{"compound": "amorphous 4:2:3 indium-gallium-zinc oxide", "system": "O atom (bonded to 4 In at 2.17 to 2.35 Å), quenched sample no. 2, free of defects", "method": "r²SCAN", "remark": "such values missed their lab check; a learned potential made the glass; the sign means little, as η is near 1", "¹⁷O quadrupole coupling constant (C_Q) [MHz]": 2.74, "EFG tensor asymmetry": 1}
{"compound": "gaseous AuBr", "system": "name: gold monobromide", "method": "B2GP-PLYP-D3(BJ)//ωB97X-D3(BJ)", "remark": "not checked against measurements", "vertical electron affinity [eV]": 2.00, "adiabatic electron affinity (AEA) [eV]": 2.12, "VDE of the anion [eV]": 2.32}
{"compound": "Ru (0001), bare", "system": "reaction [C4H9S]* + HfI4 → I* + [C4H9S]HfI3 at a full inhibitor layer of butanethiol (bound by BuSH → C4H9S* + ½ H2; 5.7 per nm²), surface cell area 1.57 nm²", "method": "r²SCAN+rVV10", "remark": "not checked against measurements", "E(adsorbed products) − E(separated reactants) [eV]": -0.49}
{"compound": "gas-phase dissociative ionization e⁻ + GaMe3(OH2) → GaMe3⁺ + H2O + 2 e⁻", "method": "CCSD(T)//ωB97X-D3(BJ)", "remark": "not checked against measurements", "reaction threshold energy from thermochemistry at 0 K [eV]": 9.05}
{"compound": "CuCl2 (001) surface", "system": "reaction Cu* + pyridine(g) → Cu(py)* (py = pyridine) at a top Cu atom (originally bonded to 4 Cl), 1.67 nm² supercell", "method": "rev-vdW-DF2//r²SCAN+rVV10", "remark": "not checked against measurements; a lower magnetic state may exist; a state may be metastable; its electronic state is in doubt", "reaction energy ΔE for taking up the ligand [eV]": -0.33}
{"compound": "Ta2O5 in non-crystalline form", "system": "reaction Ta-O + H2 → Ta-H + H-O of one molecule with one Ta-O bond, single typical site, bond length 1.95 Å, target Ta coordination: 6 O, leaving O coordination: 2 Ta, bond angle at O: 145°, molecule alongside but not yet reacted", "method": "r²SCAN+rVV10", "remark": "a learned potential made the glass", "net atomic charge on the attacked Ta (Bader) [e]": 3.03, "net Bader charge on the departing O [e]": -1.15, "q_Bader(attacking H of the molecule) [e]": -0.07, "transferred-H Bader charge [e]": 0.07}
{"compound": "low-density amorphous InGaZnO4 (5.24 g/cm³)", "system": "Zn atom (neighbours O at 1.91, 1.93 and 2.08 Å; H at 1.61 Å; nearest metal Zn at 2.83 Å; 1.61 Å from the defect) at interstitial H (charge -1; as H on metal; nearest metals Zn at 1.6 Å, Zn at 1.7 Å, Ga at 3.0 Å, In at 3.1 Å and Zn at 3.1 Å)", "method": "LAK ΔSCF on r²SCAN geometries", "remark": "not checked against measurements; a learned potential made the glass; usually not the lowest form at this charge; includes a lasting rearrangement of the glass; without the cell's charged background, about 0.2 eV higher per unit of positive charge", "EB(Zn 2p) − ⟨EB(Zn 2p, defect-free film)⟩ [eV]": -0.40}
{"compound": "diamond cubic Si", "space_group": "Fd-3m", "system": "Pt on Si's site, charge +1, 1 unpaired electron", "method": "GGA-PBEsol", "remark": "rough, as its electronic state depends on the k-points", "smallest eigenvalue of the on-site force-constant matrix of Pt [eV/Å²]": 13.1, "on-site force constant of Pt along the intermediate principal axis [eV/Å²]": 13.1, "on-site force constant of Pt along the stiffest direction [eV/Å²]": 14.9}